{"compound": "RaCrSeO6", "space_group": "P312, #149", "system": "pressure: 6 GPa", "method": "GGA-PBEsol", "net moment [μB per atom]": 0.2}
{"compound": "FePtPdCu", "space_group": "I-4m2, #119", "method": "EAM (force field)", "bulk modulus [GPa]": 182}
{"compound": "Ge3S2Se2Te2", "space_group": "P3m1, #156", "method": "r²SCAN+D3(BJ)", "volume [Å³ per atom]": 23}
{"compound": "HfPdBi", "space_group": "P-62m", "method": "r²SCAN", "volume [Å³ per atom]": 21}
{"compound": "3R-AgAlO2", "system": "[11-20] axis strained uniaxially by -1.5%", "method": "HSE06+BSE", "binding energy of the lowest direct exciton [eV]": 0.363, "energy of the lowest bright exciton [eV]": 3.913, "onset of strong absorption (10 per μm) [eV]": 3.699, "reflectance at 589 nm [%]": 17.96, "refractive index at 589 nm": 2.471}
{"compound": "SeO2Cl2", "space_group": "Fdd2, #43", "method": "BLYP+D3(BJ)", "remark": "doubtful: it relaxed to a cell whose proportions differ from the given one's by over 8%", "hole mass (harmonic mean over directions) [m_e]": 3.191}
{"compound": "Sn2HfPbO6", "space_group": "R3, #146", "method": "MACE-MPA-0 (machine-learned potential)", "remark": "doubtful: it includes the strain energy of another functional's geometry", "energy of formation [eV per atom]": -1.9}
{"compound": "CaCoNi2Ga4", "space_group": "R-3m", "system": "+0.75% biaxial strain in the (10-10) plane", "method": "MVS", "theoretical band gap [eV]": 0.0}
{"compound": "RuPt4NiSi4", "space_group": "Amm2, #38", "system": "[100] axis strained uniaxially by +0.5%", "method": "GGA-PBEsol", "density of states within about 0.2 eV of the Fermi level [states/eV per atom]": 0.471, "energy relative to the unstrained cell [meV/atom]": 0.205, "uniaxial stress, positive in tension [GPa]": 0.958}
{"compound": "MgY2Ni4Ge3", "space_group": "P-4m2, #115", "method": "GGA-PBEsol", "volume [Å³ per atom]": 16}
{"compound": "AgPd2Zn", "space_group": "Fm-3m, #225", "method": "rMS-RPBEl", "remark": "doubtful", "mean Fermi velocity [10⁵ m/s]": 9.261}
{"compound": "ordered Zr0.25Ti0.75O2", "space_group": "Pm, #6", "method": "WC", "hole mass (harmonic mean over directions) [m_e]": 1.470}